Formula, Space group, Functional, Magnetic moment per atom [μB/atom]
PtLiTe2, No. 164, r²SCAN+rVV10, 0.00
Sc8Ni2N8H, No. 12, r2SCAN, 0.00
MgBiBa2O6, No. 225, r²SCAN+rVV10, 0.10
MgCuSn, Pnma, r²SCAN+rVV10, 0.00
ReNbTe4, No. 51, r²SCAN+rVV10, 0.00
sulvanite-type copper vanadium telluride, -, r²SCAN+rVV10, 0.00
V3Nb3O8, No. 8, r²SCAN+U, 0.00
MgRu2RhIr2, P4mm, r2SCAN, 0.00